{"formula": "AuSi2", "sg": "#61", "case": "sheared by +1.5% between the [100] and [001] axes", "xc": "MACE-MPA-0 (machine-learned potential)", "energy relative to the unstrained cell [meV/atom]": 0.326, "shear stress [GPa]": 0.394}
{"formula": "Ir12Co2Ni", "sg": "#87", "case": "(001) in-plane biaxial strain of +0.8%", "xc": "MACE-MPA-0 (machine-learned potential)", "energy relative to the unstrained cell [meV/atom]": 3.056, "mean in-plane stress, positive in tension [GPa]": 4.370}
{"formula": "MnPd5", "sg": "Amm2", "case": "-0.75% uniaxial strain along [100]", "xc": "MACE-MPA-0 (machine-learned potential)", "energy relative to the unstrained cell [meV/atom]": 0.542, "uniaxial stress, positive in tension [GPa]": -1.491}
{"formula": "K2NiF4-type calcium orthogermanate", "case": "(100) in-plane biaxial strain of +0.75%", "xc": "CHGNet 0.3.0 (machine-learned potential)", "energy relative to the unstrained cell [meV/atom]": 1.091, "mean in-plane stress, positive in tension [GPa]": 1.842}
{"formula": "B1 cadmium selenide", "case": "sheared by +5.4% between the [110] and [001] axes", "xc": "PET-MAD-S 1.6 (machine-learned potential)", "energy relative to the unstrained cell [meV/atom]": 6.052, "shear stress [GPa]": 1.572}
{"formula": "Ga4NP3", "sg": "#156", "case": "uniaxially strained by +2% along [1-100], zero transverse strain", "xc": "MACE-MPA-0 (machine-learned potential)", "energy relative to the unstrained cell [meV/atom]": 2.774, "uniaxial stress, positive in tension [GPa]": 2.297}
{"formula": "chalcopyrite CuGaSe2", "sg": "I-42d", "case": "+1.6% biaxial strain in the (110) plane, other dimensions held", "xc": "SevenNet-0 (machine-learned potential)", "energy relative to the unstrained cell [meV/atom]": 4.573, "mean in-plane stress, positive in tension [GPa]": 1.954}
{"formula": "In2TeSe", "sg": "#69", "case": "(010) in-plane biaxial strain of -1.5%", "xc": "PBEsol", "energy relative to the unstrained cell [meV/atom]": 3.040, "mean in-plane stress, positive in tension [GPa]": -1.068}